DFT results

Ba4Ge3O10 in I4/mmm (+0.75% uniaxial strain along [110]) was studied in LDA, where its calculated band gap equals 0.53 eV. ZnTiO$_{3}$ (zinc metatitanate) in P-1, No. 2 (-1% isotropic strain within the (001) plane) was studied in HSE06, where its calculated band gap equals 4.98 eV. Experimentally, unstrained ZnTiO3 (R-3) has a band gap of 3.1 eV. Within rVV10, In2Si4O11 in P-1 is found to have a calculated band gap of 1.82 eV. Within HISS, TiAl$_{5}$ in R-3c, No. 167 is found to have a calculated band gap of 0.00 eV.